Calculated properties

cubic Bi1 I3 Sr3 [Pm-3m], neutral I vacancy defect (Vac_{I})
functional: r2SCAN+rVV10
vacancy-induced change in total magnetic moment: 1 Bohr magnetons

Ca6Ga2As2Se5 [P63/mmc], neutral Se vacancy
functional: r2SCAN+rVV10
vacancy-induced change in total magnetic moment: 0.00 Bohr magnetons